- wurtzite ZnO containing 16.7 at.% manganese relative to total cations, no applied stress, one quasirandom Zn40Mn8O48 supercell, lowest-energy route found for polarity inversion of 48 f.u., path unconstrained: r²SCAN+rVV10 (remark: not checked against measurements; a structure has almost no gap, so the k-mesh may be too coarse; an electronic state is unsure) ferroelectric switching barrier 63.7 meV per formula unit
- HfO2 (Pca21), C on O's site next to C on O's site, charge +4, at a 4-fold site of O, C1 symmetry, local vibrational mode: the 2nd highest of 4: RPBE at r²SCAN's lattice (remark: its lab check passed, but had no case like this) harmonic vibrational frequency 1076 cm-1
- wurtzite AlN (P63mc), Ga on Al's site next to Ge on Al's site, charge 0, spin 1/2, about Cs symmetry, nucleus: Al with 4 N at 1.89 to 1.91 Å, 2.93 Å from the atom with the most spin, mean of 2 alike: HSE06 (remark: this charge is never the stable one; the isotropic part lacks core polarization) isotropic hyperfine parameter a for ²⁷Al -10.3 MHz, b(²⁷Al) = (A∥ − A_iso)/2 1.65 MHz
- non-centrosymmetric orthorhombic HfO2 (Pca2_1) with a cation-site La fraction of 12.5%, a compensating O-site vacancy fraction of 3.12% and the dopants filling neighbouring cation sheets one at a time perpendicular to the a direction, relaxed lattice, Hf28La4O62 simulation cell: r²SCAN (remark: not checked against measurements) lattice constant a 5.299 Å, b-axis lattice constant 5.120 Å, cell length c 5.130 Å
- amorphous ternary oxide containing indium and zinc in a mole ratio of 1 to 3, Zn atom (bonded to 4 O; 3.79 Å from the defect) (the lower in coupling of 2 such) at an O vacancy with one H 3.4 Å away (charge -1; as H on metal; the missing O was bonded to 4 Zn; the metals nearest to the vacant site are In at 1.8 Å, Zn at 1.9 Å, Zn at 1.9 Å, Zn at 2.7 Å and Zn at 3.1 Å): HSE06 on r²SCAN geometries (remark: such values missed their lab check; a learned potential made the glass; it may ionize in a larger cell; metals trap two of the electrons, and in HSE06 such forms are almost never as stable as charge +1; the sign means little, as η is near 1) nuclear quadrupole coupling constant C_Q of ⁶⁷Zn -23.3 MHz
- amorphous ternary oxide containing gallium and zinc in a mole ratio of 1 to 1, Zn atom (with a share of the trapped electrons; neighbours O at 1.93, 2.13 and 2.21 Å; nearest metal Ga at 2.39 Å; 1.84 Å from the defect) at an O vacancy (charge 0; the missing O was bonded to 2 Ga and 1 Zn; nearest metals Ga at 1.4 Å, Zn at 1.8 Å, Ga at 2.0 Å, Zn at 3.1 Å and Zn at 3.2 Å): LAK on r²SCAN geometries (remark: such values missed their lab check; a learned potential made the glass) nuclear quadrupole coupling constant C_Q of ⁶⁷Zn 25.5 MHz, electric field gradient asymmetry parameter 0.76
- hydroxylated hexagonal La2O3(0001) (10.0 OH/nm²), C atom (in C7H11HfN; bonded to H, 2 C and Hf; one of 5 alike) of the adsorbed product of the step O-H* + O-Hf(C5H5)(NMe2)2* → (O)2Hf(C5H5)(NMe2)* + HNMe2 (earlier: HfCp(NMe2)3 binds at O-H and loses NMe2 as HNMe2), 0.83 nm⁻² coverage: r²SCAN on r²SCAN+rVV10 geometries (remark: one of several forms of this termination; the surface is metastable, as it has a lower form; the product may have lower forms) Bader atomic charge q(C) in the electronic ground state -0.16 e, spread of the C 1s initial-state shifts across like atoms (highest minus lowest) 0.12 eV
- tungstenite (WS2) (P6_3/mmc), missing W atom paired with interstitial H (v_W–H_i), 2H polytype, at the measured lattice, charge -2, Cs symmetry, local vibrational mode: the 2nd highest of 3, a bend or wag of H across its bond to S: HSE06 harmonic vibrational frequency 715 cm-1
- amorphous In2O3, In atom (bonded to 5 O and 1 H; to 6 O without the defect; 2.44 Å from the defect) at interstitial H (charge -1; as H on metal; nearest metals In at 2.0 Å, In at 2.1 Å, In at 2.4 Å, In at 2.8 Å and In at 3.3 Å): r²SCAN (remark: such values missed their lab check, which had only other elements; a learned potential made the glass; usually not the lowest form at this charge) ¹¹⁵In NQCC (C_Q) 326 MHz, electric field gradient asymmetry parameter 0.80
- Ag (Fm-3m), solute K atoms: RPBE on r²SCAN geometries (remark: the same calculation in r2SCAN missed its lab check on differences between solutes) equilibrium activation energy for diffusion by the vacancy mechanism, relative to its most stable site 0.80 eV
- bond scission of adsorbed BH2 that gives BH* and H* on platinum (111): harmonic transition-state theory on optB88-vdW//rev-vdW-DF2 (remark: the same calculation in rev-vdW-DF2 missed its lab check on barriers; no saddle was found on the path) log10 of the forward rate coefficient in s⁻¹ at 200 °C 13.0, log10 of the forward rate coefficient in s⁻¹ at 300 °C 13.1, log10 of the forward rate coefficient in s⁻¹ at 400 °C 13.1, base-10 logarithm of the per-site reverse rate constant in s⁻¹ at 300 °C and unit coverages 6.0
- ZnS (F-43m), N substituting for S at the S core of a 30° Shockley partial, Burgers vector 1/6⟨112⟩, line along ⟨110⟩, glide plane (111), core structure: glide set, unreconstructed, one defect per 15.2 Å of line: r²SCAN (remark: not checked against measurements; includes the potential of a charged line, which depends on the cell) Fermi level above the bulk VBM at which the defect at the core changes between charge states +1 and 0 1.19 eV, Fermi level above the bulk VBM at which the defect at the core changes between charge states 0 and -1 1.55 eV
- hydroxyl-terminated α-Al2O3(0001) at a bridging OH coverage of 15.3 nm⁻², C atom (in C4FeO4; bonded to O and Fe; C-O 1.15 Å, C-Fe 1.75 Å; one of 2 alike) of the adsorbed product of the step Fe(CO)5 → Fe(CO)4* + CO, 0.73 nm⁻² coverage: r²SCAN on r²SCAN+rVV10 geometries (remark: the product may have lower forms; less sure, as electrons probably drifted into a level that the hole pulls down) q_Bader(C) with the core hole (hole charge included) 0.29 e, adsorbate's uptake of Bader electrons in response to core ionisation (overstates the charge transfer) 0.17
- Ta(NMe2)5 adsorbed on α-cristobalite SiO2(101) with 4.9 F per nm², coverage 0.61 per nm², intact: HSE06-D3//r²SCAN+rVV10 (remark: not checked against measurements) Ead (negative values indicate attraction to the surface) -0.72 eV
- bare Co(0001), recoil ejection of Co from the surface, kick 25° from the outward normal at a random open azimuth to the Co atom, which has 9 Co-Co bonds to the surface and is outermost, 0.63 nm² cell at 0 K: RPBE on r²SCAN geometries (remark: the same calculation in r2SCAN missed its lab check on differences between elements' cohesive energies) ΔE for removal of neutral Co to infinity (all atoms frozen) 5.46 eV
- Si2N2O (Cmc21), vanadium (V, which isn't a vacancy) on Si's site, in its lowest form at each charge: HSE06 (remark: not checked against measurements) relaxation volume in charge state -1 with the Fermi level at the valence band maximum 12.1 Å3, defect relaxation volume in charge state -1 at EF = E_CBM 2.8 Å3
- interstitial H at the Σ3 (112)[1-10] symmetric tilt grain boundary in diamond-cubic Si, most stable site, charge 0, one solute atom per 1.45 nm²: r²SCAN distance between the hydrogen solute and its closest silicon neighbor 1.51 Å, Bader charge on the H solute atom -0.67 e, magnetic moment of the H solute (Hirshfeld) 0.01 Bohr magnetons, Voronoi atomic volume of segregated H 21.1 Å3
- a rearranged form of bare C54-TiSi2(001), after adsorbing 11.5 I per nm², 1.57 nm² cell: r²SCAN+rVV10 (remark: a rebuilt layer, which a real surface needn't reach) pre-modification mean Bader charge, lifted surface Ti bonded to 3 added I 1.23 e, average Bader atomic charge after the modification, for lifted surface Ti bonded to 3 of the added I 1.46 e, mean bond length before surface treatment for the retained back bonds to silicon of a lifted surface titanium atom binding 3 added I 2.605 Å, mean intact Ti–Si back-bond length after modification for a raised surface Ti atom bound to 3 added I 2.571 Å
- the reaction Rh(cod)(Cp)* → Rh(cod)* + (Cp)* on Rh(211) precovered with 11.2 H per nm², 1.78 nm² cell, cod: 1,5-cyclooctadiene: optB88-vdW//rev-vdW-DF2 (remark: the same calculation in rev-vdW-DF2 missed its lab check on clean surfaces' barriers; an adsorbate's ring lies on the surface, and has nearly left its metal; the barrier may be too high, as the path starts above the reactants' lowest state) activation energy from the adsorbed reactant 1.02 eV
- amorphous-phase As2Se3, reaction As-As + HF → As-F + H-As of one molecule with one As-As bond, at one 2.55 Å bond picked for a low transition state, with the attacked As bonded to 2 Se and 1 As, and the leaving As to 2 Se and 1 As at angles of 101° and 103° to the bond, in the product: r²SCAN+rVV10 (remark: a learned potential made the glass) internuclear distance r(As–As), attacked atom to leaving atom 4.20 Å, distance between the attacked As and the F of the molecule 1.79 Å, separation between the incoming molecule's F and the transferred H 2.53 Å, distance of the transferred hydrogen atom from the leaving arsenic atom 1.53 Å
- Pca2₁ ZrO2 with 3.12% Sc on cation sites and 1.56% H on anion sites, zero external stress, one special quasi-random Zr31ScO63H cell, domain-wall-free switching with interchange of the spacer and polar layers: GGA-PBEsol (remark: not checked against measurements; another path to the same state is lower) ferroelectric switching barrier 113.0 meV per formula unit
- clean GaN(10-10), surface Ga atom (bonded to 3 N, and to O of the adsorbate; 0.1 Å below the adsorbate-free surface's top heavy atom) beside intact adsorbed MeOH, 1.01 nm⁻² coverage: PBEsol ΔSCF on r²SCAN+rVV10 geometries (remark: its lab check passed, but had no case like this; at best metastable, as a reacted form is lower) Ga 2p3/2 CLS relative to the substrate component 0.48 eV
- exchange reaction In(CH3)3(g) + GeH4(g) → InH(CH3)2(g) + GeH3CH3(g): ωB97M-V//ωB97X-D3(BJ) κ_Eck at 100 °C for the highest-lying TS 1.1, κ_Eck at 200 °C for the highest-lying TS 1.1, κ_Eck at 300 °C for the highest-lying TS 1.1, κ_Eck at 400 °C for the highest-lying TS 1
- bare (001)-oriented monoclinic ZrO2 surface, ordered monolayer of the amine C8H19N (R-NH2 → RNH2*, R = octyl), packing density 2.48 molecules/nm², 2 per supercell: BEEF-vdW on rev-vdW-DF2 geometries (remark: this kind of calculation missed its lab check; such changes were mostly too negative; the surface may rebuild to a lower form; includes a rearrangement of the surface) ΔWF upon coating (vacuum-level offset, band bending not included) -1.57 eV
- orthorhombic Hf0.5Zr0.5O2 sandwiched between W(001) electrodes with 6.0 additional O atoms/nm², O atom (bonded to 2 Zr at 2.02 to 2.20 Å and 1 W at 2.09 Å; 2.4 Å from the defect's centre; 1.8 Å into the orthorhombic Hf0.5Zr0.5O2 from the electrode's outer plane that the polarization points towards) at F on O's site (2.4 Å into the orthorhombic Hf0.5Zr0.5O2 from the electrode's outer plane that the polarization points towards) in a stack: LAK ΔSCF on r²SCAN geometries (remark: atoms' shifts narrowly missed their lab check; one small model of the interface; the stack has a lower, rebuilt form; the oxide's binding energies are probably too high) O 1s BE (vs. EF, calibrated to one measured line) 530.21 eV
- Ru (Fm-3m), in shear on (111) along [-1-12], other stresses relaxed: r²SCAN (remark: not checked against measurements; approximate; only a few wavevectors were tested) ideal strength (true stress, limited by phonon instability) 17.4 GPa, critical engineering shear strain γc for the first lattice instability 10.4 %
- ZB InP, N-on-P substitution paired with an O-on-P substitution (N_P–O_P), q = -1: r²SCAN Bader charge of one In atom 4.2 Å from the defect center (higher value of the 2 types at that distance) 1.00 e, mean net Bader charge of 2 indium atoms located 4.4 Å from the center of the defect (algebraically lower of 2 site types there) 0.81 e, Bader charge of one In atom 4.4 Å from the defect center (higher value of the 2 types at that distance) 0.96 e, average net Bader charge of 2 phosphorus atoms at a distance of 5.2 Å from the defect centre -0.83 e, average net Bader charge of 2 phosphorus atoms at a distance of 5.3 Å from the defect centre -0.83 e, average net Bader charge of 2 indium atoms at a distance of 5.5 Å from the defect centre 0.81 e
- interfacial Al in the Ru(0001)/Ti(0001) coincidence cell, interfacial solute density of one atom per 1.01 nm², 16:13 surface cells in coincidence at 13.9°, titanium layer strained by 2.2% and 2.2%: RPBE (remark: the same calculation in r2SCAN missed its lab check; an idealized interface, with no sites tried inside the Ti; the conductor would break within itself first) solute-induced change in the work of separation per solute atom in the Rice-Wang model, solute on the Ru side after fracture (negative = embrittling) -0.63 eV
- amorphous-phase Si4O5N2, reaction Si-N + HBr → Si-Br + H-N of one molecule with one Si-N bond, attack on the Si of an SiN4 unit at one 1.62 Å bond chosen for a low saddle point, leaving N shared by 2 Si with a bridging angle of 142°: PBE0-D3(BJ) on r²SCAN+rVV10 geometries (remark: a learned potential made the glass; the highest of 2 saddles; the attacked bond doesn't fully break) calculated Γ-point band gap of the cell at the transition state 6.00 eV
- reaction of H3PO4 with Sn(OH)3–OSn(OH)3 (model compound for SnO2) that cleaves the Sn–O linkage in aqueous solution, 6 additional explicit H₂O, etchant at 1 mol L⁻¹, path starting with binding of the new group at the metal center: ωB97M-V/C-PCM//B3LYP-D4 (remark: this method missed its lab check; the change with temperature is unreliable; the metal has fewer neighbors than in many solids, so may react far more easily than its film; the metal may hold too few waters; ωB97M-V's barriers on metals are below measured ones; forms with a further bridge, which can be much lower, were left out) base-10 logarithm of the per-bond Eyring rate in s⁻¹ at 80 °C and an etchant concentration of 1 mol L⁻¹ 4.0, base-10 logarithm of the per-bond Eyring rate in s⁻¹ at 160 °C and an etchant concentration of 1 mol L⁻¹ 5.8
- beta-Si3N4, C-on-Si substitution paired with a missing N atom (C_Si–v_N), on N bonded to 3 Si at 1.73 Å on average, magnetization 0 μB per cell at charge +3 and 1 μB per cell at charge +2: HISS (remark: one charge is never the lowest (negative U); the carrier changes its orbital on the way; from an extrapolated curve; such barriers missed their lab check, and real ones can be far lower) classical thermal barrier for electron capture from the 1D configuration-coordinate model, starting charge state +3 0.86 eV
- decomposition of surface-bound Ta(CH3)3Cl2 to surface-bound Ta(CH2)(CH3)2Cl2 and H on Si-terminated TaSi2(10-12) bearing an H precoverage of 13.8 per nm², cell cross-section 1.53 nm^2: harmonic transition-state theory on RPBE//rev-vdW-DF2 (remark: the surface itself rearranges; may be too fast, as any rise to the separated fragments isn't counted) log10 of the reactive sticking coefficient at 300 °C, neglecting site blocking by the layer -28.5